DFT results

[PBEsol] indium arsenide, applied [001]–[110] shear of +4.5%: lowest zone-center optical phonon frequency (negative if imaginary) = 205.8 1/cm
[PBEsol] ZrHfBaCaO6 (space group No. 6), uniaxially strained by +2% along [100]: m_e* = 0.68 m0